Calculated properties

formula & space group & case & functional & remark & result \\
\hline
single interstitial Mo atom in a-Sc$_{2}$O$_{3}$ & - & charge 0, mean over cells' lowest sites & r2SCAN & not checked against measurements; a learned potential made the glass & solution energy with bulk molybdenum as the reference state 3.87 eV; solution energy referenced to the isolated Mo atom -1.74 eV \\
cubic Mo$_{3}$Al & Pm$\bar{3}$n, #223 & Ag dopant on a Mo site & optB86b-vdW on r²SCAN geometries & not checked against measurements & solution energy of Ag relative to bulk Ag and bulk Mo 2.37 eV \\
interstitial Ir in borosilicate glass at 4 B : 15 Si & - & charge +1, Fermi level at mid-gap, mean over cells' lowest sites & HSE06 on r²SCAN geometries & not checked against measurements; the glass is a bond-switching model & solution energy referenced to the isolated Ir atom -1.13 eV \\
hexagonal Re & P6$_{3}$/mmc, #194 & C interstitial, most stable site, C next to 6 Re, C taken from diamond & RPBE on rescaled r²SCAN geometries & the same calculation in r2SCAN missed its lab check on heats of solution & solution energy without ZPE correction 0.17 eV \\
tetragonal Ta$_{4}$N$_{3}$ & I4/mmm, #139 & H interstitial, most stable site, H next to 6 Ta, H taken from H2 gas & r2SCAN & not checked against measurements & solution energy without ZPE correction 0.00 eV; ZPE-corrected solution energy -0.01 eV \\
interstitial La impurity in hydrogenated silicon carbonitride dielectric (amorphous SiCN:H, [H] = 21 at.%) & - & charge +2, Fermi level at mid-gap, mean over cells' lowest sites & r²SCAN+rVV10 on r²SCAN geometries & not checked against measurements; the glass is a bond-switching model; the guest binds to a flaw of the glass in some cells; the glass settled further in some cells; charge or spin leaves the guest in some cells & solution energy with bulk lanthanum as the reference state -2.37 eV; solution energy referenced to the isolated La atom -6.58 eV \\
Ta$_{3}$N$_{5}$ in non-crystalline form & - & one N2 molecule, at one cell's lowest site, centred 2.73 Å from the nearest atom of the undisturbed glass, closest contact N to Ta 2.56 Å & rev-vdW-DF2 on r²SCAN+rVV10 geometries & not checked against measurements; a learned potential made the glass; for the intact gas, which may also react with the glass & solution energy (relative to the free gas, negative if bound) -0.04 eV \\
hexagonal HfB$_{2}$ & P6/mmm, #191 & Os dopant on a Hf site, rich limits set by the pure elements or spontaneous vacancies, ignoring other compounds & PBEsol on r²SCAN geometries & not checked against measurements; may not be converged with the cell's size & solution energy of Os under Hf-rich conditions, relative to bulk Os 5.32 eV; solution energy of Os under B-rich conditions, relative to bulk Os 2.08 eV \\
MoSi2 & I4/mmm & Ir on Mo's site, rich limits set by the pure elements or spontaneous vacancies, ignoring other compounds & optB86b-vdW on r²SCAN geometries & not checked against measurements; may not be converged with the cell's size & solution energy of Ir under Mo-rich conditions, relative to bulk Ir 1.21 eV; solution energy of Ir under Si-rich conditions, relative to bulk Ir -0.17 eV \\
cubic RuSi & Pm$\bar{3}$m, #221 & Mo dopant on a Ru site & PBEsol on r²SCAN geometries & not checked against measurements; may not be converged with the cell's size & solution energy of Mo relative to bulk Mo and bulk Ru 0.68 eV \\
orthorhombic MoN & Pnma, #62 & Ge dopant on a Mo site & RPBE on r²SCAN geometries & not checked against measurements; the perfect host can distort, which makes this less sure & solution energy of Ge relative to bulk Ge and bulk Mo 3.33 eV \\
hexagonal MoP & P$\bar{6}$m2, #187 & Pt dopant on a P site, rich limits set by the pure elements or spontaneous vacancies, ignoring other compounds & optB86b-vdW on r²SCAN geometries & not checked against measurements & solution energy of Pt under Mo-rich conditions, relative to bulk Pt 1.61 eV; solution energy of Pt under P-rich conditions, relative to bulk Pt 2.98 eV \\